Computed values

## Ac2BiTe (Pmmn, #59)
r²SCAN results
density: 8.32 g/cm³
energy above competing phases: 1 meV/atom
cohesive energy: 4.45 eV/atom
states at Fermi level: 0.40 per eV per atom

## Sr2NiScPO3 (P4/nmm)
r²SCAN results
shear modulus: 56 GPa
Young's modulus: 142 GPa

## LaNb3O9 (C2/m, #12), P at an interstitial site (P_i)
a hydrogen-like model (on r2SCAN's band mass) results
remark: a hydrogen-like estimate
defect's donor level, below the conduction-band bottom: 0.00 eV

## SrNiSn4 (Cmcm, #63)
r²SCAN results
mean surface energy of the equilibrium shape: 0.46 J/m²
share of the equilibrium shape on its main form of face: 31 %
flatness of the equilibrium shape: 1.142
elongation of the equilibrium shape: 1.18
sphericity of the equilibrium shape: 0.93
formation energy of a 5 nm particle: -0.213 eV per atom

## LiEu2Hg (P4/mmm)
r2SCAN+rVV10 results
elongation of the equilibrium shape: 1
flatness of the equilibrium shape: 1.24
share of the equilibrium shape on its main form of face: 20 %
mean surface energy of the equilibrium shape: 0.696 J/m²
formation energy of a 5 nm particle: -0.156 eV per atom
sphericity of the equilibrium shape: 0.95

## Gd2Sn (P63/mmc, #194)
r²SCAN results
volume: 28.3 Å³/atom

## Co8Rh15TiS32 (R3m, #160)
r²SCAN results
shear modulus: 49 GPa
Young's modulus: 127 GPa

## magnesium aluminum oxide (Imma, #74)
HSE06 results
theoretical band gap: 6.34 eV

## TaNi7 (P-6m2, #187), (0001) facet
r²SCAN results
surface energy: 2.22 J/m2

## Ag2In2TeS3 (C2, #5)
r2SCAN+rVV10 results
energy of formation: -0.48 eV/atom

## BaSe2S (P-421m, #113)
r²SCAN results
theoretical least direct gap: 1.37 eV

## BaSr2Ca2F10 (I4/mmm, #139)
r2SCAN+U, scaled to measurement results
energy of Mn²⁺'s emission from r2SCAN+U: 2.25 eV

## BaZrN2 (P4/nmm, #129)
r²SCAN results
elongation of the equilibrium shape: 1
flatness of the equilibrium shape: 1.71
share of the equilibrium shape on its main form of face: 43 %
mean surface energy of the equilibrium shape: 0.90 J/m²
formation energy of a 5 nm particle: -1.390 eV per atom
sphericity of the equilibrium shape: 0.857

## Sc4TeS2 (Cmcm)
GGA-PBEsol results
density: 4.48 g/cm³
energy above competing phases: 17 meV/atom
states at Fermi level: 0.59 per eV per atom

## Ta (Im-3m), compare: structure
PBEsol against the same structure relaxed again results
energy in PBEsol above the lower structure in its try's report: -13 meV per atom

## HfZrSeS5 (Pm)
r²SCAN results
shear modulus: 18 GPa
Young's modulus: 46 GPa